Calculated properties

Calculations on P on Ge's site next to interstitial O in zinc-blende SiGe in F-43m (an ordered alloy, charge 0, spin 1/2, about Cs symmetry, nucleus: Si with 1 P at 2.31 Å and 3 Ge at 2.39 to 2.41 Å, 2.31 Å from the atom with the most spin) with r²SCAN on HSE06 geometries (remark: this charge is never the stable one; probably depends on the cell's size; sensitive to the k-mesh) yield a Voronoi spin population of the atom of 0.052 electrons. With r²SCAN+rVV10, we obtain for the band of the torsion of OH bonded to Si (the lower in wavenumber of 2 such; one mode per cell) at the reacting site after the step O-H* + SiMe3(NEt2) → O-SiMe2(NEt2)* + CH4 on α-cristobalite SiO2(101) surface with 4.9 single silanol groups per nm² (1.6 nm² surface cell) (remark: not checked against measurements; the product may have lower forms; less sure, as it couples to atoms that were held) an IR intensity per cell with the field normal to the surface of 2.5 km/mol. Calculations on TiO2 in P42/mnm, tetragonal (rutile-type, tension parallel to [100] (other stress components fully relaxed)) with r2SCAN (remark: past the first instability in r2SCAN) yield an energy relative to the unstrained structure at 17.5% tensile strain of 152.8 meV atom⁻¹, an energy relative to the unstrained structure at 20% tensile strain of 194.8 meV atom⁻¹, an energy relative to the unstrained structure at 22.5% tensile strain of 239.3 meV atom⁻¹, an energy relative to the unstrained structure at 25% tensile strain of 285.4 meV atom⁻¹, an energy relative to the unstrained structure at 27.5% tensile strain of 332.4 meV atom⁻¹ and an energy relative to the unstrained structure at 30% tensile strain of 379.3 meV atom⁻¹. With LAK on r²SCAN geometries, we obtain for an O atom (bonded to 3 In; to 4 In without the defect; 3.59 Å from the defect) at an O vacancy (charge 0; the missing O was bonded to 1 In and 2 Ga; nearest metals In at 1.7 Å, Ga at 1.8 Å, Ga at 2.8 Å, Ga at 3.1 Å and In at 3.3 Å) in a-In-Ga-O (cation ratio In:Ga = 1:2) (remark: such values missed their lab check; a learned potential made the glass; includes a lasting rearrangement of the glass) a nuclear quadrupole coupling constant C_Q of ¹⁷O of 4.11 MHz. With r²SCAN + transition-state theory, we obtain for amorphous indium hafnium oxide (In:Hf = 5:1 in atomic ratio) with interstitial hydrogen (mean over samples) (remark: a learned potential made the glass; the activation energy is too high, to judge by measurements on In-Ga-Zn oxides) an Arrhenius E_a of defect diffusivity D, charge +1, 100–400 °C of 1.18 eV. With HSE06 ΔSCF on r²SCAN geometries, we obtain for the Ta_Hf–O_i pair in HfZrO4 in Pc, monoclinic (polar orthorhombic phase, Hf and Zr in alternate (001) planes, charge +1, on the O site with 2 Zr at 2.04 to 2.16 Å and 1 Hf at 2.13 Å, atom: O with 1 O at 1.45 Å, 2 Zr at 2.10 to 2.14 Å and 1 Hf at 2.70 Å, part of the defect) (remark: such values missed their lab check) an O 1s core-level binding energy shift relative to the average over O sites in the perfect crystal of 2.54 eV. Calculations on the S_P–Vac_Ga pair in zincblende GaP (lowest-energy configuration for each charge state) with HSE06 (remark: the spin is unsure; not checked against measurements) yield a formation energy relative to the unstrained crystal at -1.5% hydrostatic volume strain, defect charge 0 of -74 meV, a formation energy relative to the unstrained crystal at +1.5% hydrostatic volume strain, defect charge 0 of 52 meV, an E_f(ε) − E_f(0) for charge state q = 0, biaxial strain ε = -2% in the (001) plane, most favorable orientation of -186 meV, an E_f(ε) − E_f(0) for charge state q = 0, biaxial strain ε = +2% in the (001) plane, most favorable orientation of 8 meV, a ΔE_form (-1% strain, uniaxial stress ∥ [110], q = 0, most stable orientation) of -64 meV and a ΔE_form (+1% strain, uniaxial stress ∥ [110], q = 0, most stable orientation) of -12 meV. Calculations on an O atom (neighbours Zn at 1.88 Å (which has 3 O), Zn at 1.99 Å (4 O), In at 2.25 Å (6 O), In at 2.53 Å (5 O); 2.4 Å from the defect) at an O vacancy (charge +2; the missing O was bonded to 1 Ga and 3 Zn; nearest metals Zn at 2.1 Å, Zn at 2.3 Å, Ga at 2.9 Å, Zn at 2.9 Å and Zn at 3.4 Å) in In-Ga-Zn oxide (amorphous, 1:1:2 metal atomic ratio) (1 eV broadening applied, energy calibrant: measured ZnO peak) with r²SCAN with a full core hole (remark: such values missed their lab check; a learned potential made the glass) yield an O K-edge absorption onset at a cross section of 0.25 Mb of 531.72 eV, an O K-edge absorption centroid position in the 528–548 eV window of 538.11 eV, a 1st peak energy in O K-XANES (of 3 peaks) of 533.2 eV, an E_peak (O K-edge XAS, 2nd of 3 peaks) of 537.4 eV and a photon energy at the 3rd of 3 O K-edge absorption maxima of 542.2 eV. Calculations on the point defect Pt_Bi in alpha-Bi2Te3 (atoms exchanged with reservoirs of the pure elements) with HSE06 (remark: a hybrid suits this metal reservoir poorly; not checked against measurements) yield a midgap formation energy of 0.38 eV, a favored charge state for the Fermi level at the gap center of 1 e, a formation energy in the +1 charge state with the Fermi level at the valence band maximum of -0.06 eV and a formation energy in the -1 charge state with the Fermi level at the valence band maximum of 1.22 eV. Calculations on wurtzite GaN with Be on 8.33% of the cation sites and Hf on 8.33% of the cation sites (stress-free, one quasi-random Ga40Be4Hf4N48 cell, uniform polarization reversal through the layered hexagonal structure) with HSE06 on r²SCAN+rVV10 geometries yield a computed energy band gap (at the transition state) of 2.66 eV. With r²SCAN+rVV10, we obtain for layered perovskite Sr5Ti4O13 (Ruddlesden-Popper type) with Ca occupying 2 of the Sr sites in every 2 formula units (lowest arrangement found, stress-free, space group Cc, the ideal Ruddlesden-Popper cell's axes a ≤ b) (remark: not checked against measurements; includes local shifts around the defects) a mean Ti polar displacement along the a axis of 0.021 angstrom, an average polar displacement of Ti along b of 0.021 angstrom and a mean polar off-centring of titanium along the c axis of 0.006 angstrom. With r²SCAN+rVV10, we obtain for the band of the bend of SiH bonded to Ge and two Si (2 modes per cell) at the reacting site after the step SiH3Cl(g) → SiH2Cl* + H* (at the two atoms of one dimer (bare Si and bare Ge)) on clean Si(001)-2×1 (2.4 nm² cell) (remark: the product may have lower forms) an intensity-weighted mean harmonic frequency of 607 cm-1 and a harmonic freq. (deuterated, H → D) of 450 cm-1.